According to r2SCAN, In6TeSe2S12 (I4/m) has a directionally averaged hole effective mass (harmonic mean) of 1.591 m_0 and a ΔH_mix relative to In2TeS4 (I4/m) and In2SeS4 (I4/m) of 3.012 meV atom⁻¹.
According to LDA, ScInS3 (P21/m) has a directionally averaged hole effective mass (harmonic mean) of 0.651 m_0.
At the PBEsol level, Mg2Ta4Se3S5 (Pm) (remark: doubtful: the gap is so narrow that the bands may be inverted) shows a directionally averaged hole effective mass (harmonic mean) of 0.612 m_0.
According to PBEsol, BaCuO4 (P-1) (remark: doubtful) has a directionally averaged hole effective mass (harmonic mean) of 2.696 m_0.
At the r2SCAN level, Sc4S5Se (C2/m) (remark: doubtful) shows a directionally averaged hole effective mass (harmonic mean) of 0.679 m_0.
At the PBEsol level, CdMg3Zn2O6 (Cm) (remark: doubtful) shows a directionally averaged hole effective mass (harmonic mean) of 1.100 m_0.
According to TM, a sheet of PtTeSe4 (P-1) (3 layers) (remark: doubtful) has a directionally averaged hole effective mass (harmonic mean) of 0.472 m_0.
According to rev-vdW-DF2, a two-dimensional (2D) nanosheet of WMo2Se4Te2 (Cm) (1 layer) has a directionally averaged hole effective mass (harmonic mean) of 0.660 m_0.
According to r2SCAN+D4, Rb3Na2AuSb2 (R-3m) has a directionally averaged hole effective mass (harmonic mean) of 0.546 m_0.
According to LDA, RbBaBr3 (Pmmn) (remark: doubtful) has a directionally averaged hole effective mass (harmonic mean) of 2.551 m_0.
At the WC level, Ag3ScAl2O6 (C2/m) (remark: doubtful) shows a directionally averaged hole effective mass (harmonic mean) of 2.482 m_0.
According to r2SCAN, K2H2SeS (P1) (remark: doubtful) has a directionally averaged hole effective mass (harmonic mean) of 3.629 m_0.